r²SCAN gives an ordered alloy with nitrogen at a site fraction x = 1/8 on the phosphorus sublattice of InP (F-43m) (neutral In8P7N supercell, space group F-43m, (111)[11-2] shear, all other stress components relaxed) an In-P bond length (most elongated bond of this type) under a shear strain of 17.5% of 2.635 angstrom, an In-P bond length (most elongated bond of this type) under a shear strain of 21% of 2.652 angstrom, an In-P bond length (most elongated bond of this type) under a shear strain of 24.5% of 2.670 angstrom, an In-P bond length (most elongated bond of this type) under a shear strain of 28% of 2.692 angstrom, an In-P bond length (most elongated bond of this type) under a shear strain of 31.5% of 2.715 angstrom and an In-P bond length (most elongated bond of this type) under a shear strain of 33.2% of 2.729 angstrom.